Simulation summary

Compound, System, Theory, Remark, ¹⁷O quadrupole coupling constant (C_Q) [MHz], Quadrupolar asymmetry
amorphous InGaZnO4, "O atom (bonded to 2 In and 2 Zn; 2.98 Å from the defect) at an O vacancy holding one H (charge -1; as H on metal; the missing O was bonded to 1 In, 1 Ga and 1 Zn; nearest metals In at 1.6 Å, Ga at 1.7 Å, Zn at 2.5 Å, Zn at 2.7 Å and Ga at 3.7 Å)", DFT (r2SCAN), "such values missed their lab check; a learned potential made the glass; metals trap two of the electrons, and in HSE06 such forms are almost never as stable as charge +1; the sign means little, as η is near 1", 1.04, 0.92